Simulation summary

| Compound | Symmetry | Case | Method | Remark | DOS near EF (about ±0.4 eV) [states/eV per atom] |
|---|---|---|---|---|---|
| TaWTe₄ | P-6m2, #187 | neutral Te vacancy (next to 3 W), 24-atom cell | r2SCAN+rVV10 | doubtful | 0.469 |